Simulation summary

crystal	system	functional	remark	band centre of the second-lowest Hf d impurity band in the conduction band above the VBM [eV]	bottom of the second-lowest Hf d level in the conduction band above the valence band edge [eV]	highest energy of the second Hf d-like level from the bottom in the conduction band above the top of the valence band [eV]	occupancy of the next-lowest Hf d level in the conduction band [%]	on-site Hf contribution to the second-lowest Hf d state in the conduction band [%]
rutile GeO₂ (P42/mnm) containing 1.5×10²¹ cm⁻³ substitutional Hf on Ge sites (4.17% site fraction)	periodic array of neutral dopants, at the undoped r2SCAN lattice, no spin-orbit coupling	LAK on r2SCAN geometries	not checked against measurements	6.33	5.59	6.68	0.0	50